According to DFT-PBEsol, Ta$_{2}$GaC MAX phase (P6$_{3}$/mmc, no. 194) has an electrical resistivity of a square nanowire 8 nm wide at room temperature of 23.9 micro-ohm cm. According to DFT-PBEsol, Na$_{2}$BH$_{4}$ (P2$_{1}$/m, no. 11) has an electrical resistivity of a square nanowire 8 nm wide at room temperature of 67.3 micro-ohm cm. At the DFT-PBEsol level, ScNiPH (P-6m2, no. 187) shows an electrical resistivity of a square nanowire 8 nm wide at room temperature of 27.2 micro-ohm cm. At the DFT-PBEsol level, YZn$_{2}$Al intermetallic (Fm-3m, no. 225) shows an electrical resistivity of a square nanowire 8 nm wide at room temperature of 44.6 micro-ohm cm. According to DFT-PBEsol, TiNbAu intermetallic (P4/nmm, no. 129) has an electrical resistivity of a square nanowire 8 nm wide at room temperature of 29.2 micro-ohm cm. According to DFT-PBEsol, L12 PaIr$_{3}$ has an electrical resistivity of a square nanowire 8 nm wide at room temperature of 17.5 micro-ohm cm. At the DFT-PBEsol level, Sr2ZnGaS (R3m) shows an electrical resistivity of a square nanowire 8 nm wide at room temperature of 35.7 micro-ohm cm. According to DFT-PBEsol, MgPd$_{2}$Hg intermetallic (P4/mmm, no. 123) has an electrical resistivity of a square nanowire 8 nm wide at room temperature of 15.2 micro-ohm cm. According to DFT-PBEsol, the barium nickel germanide BaNi$_{2}$Ge (P6$_{3}$/mmc, no. 194) has an electrical resistivity of a square nanowire 8 nm wide at room temperature of 21.0 micro-ohm cm. According to DFT-PBEsol, the calcium gallium nitride CaGaN (P4/nmm, no. 129) has an electrical resistivity of a square nanowire 8 nm wide at room temperature of 21.7 micro-ohm cm and a phonon-limited mass resistivity at room temperature of 58.3 μΩ cm g/cm³. According to DFT-PBEsol, Nb$_{3}$Re intermetallic (P4/mmm, no. 123) has an electrical resistivity of a square nanowire 8 nm wide at room temperature of 13.9 micro-ohm cm. At the DFT-PBEsol level, Pd2Zn (I4/mmm) shows an electrical resistivity of a square nanowire 8 nm wide at room temperature of 12.3 micro-ohm cm.